First-principles data

Q: What does DFT (r2SCAN) give for a (10-1)-oriented NbHfNa3Si3O12 surface (No. 9)?
A: The surface energy γ is 1.10 J/m^2.

Task: estimate the Boltzmann equation in the hybrid HSE06 result for In3Sc7N2 (No. 139) (temperature: 300).
Answer: mean relative phonon linewidth at room temperature (HSE06) 0.7 % and coherence fraction κC/κL at room temperature (HSE06, BTE) 1.52 %